Simulation summary

When La₄Ga in P4̄2₁c, tetragonal is calculated with r²SCAN, the electric field gradient (EFG) Vzz at gallium nuclei is -5.10 ×10²¹ V/m² and the ηQ(Ga) is 0.00.